DFT results

compound  symmetry  functional  energy relative to the P-4m2 structure [meV/atom]
LuTaO4 (lutetium orthotantalate)  P2/c  GGA-PBE  -202.2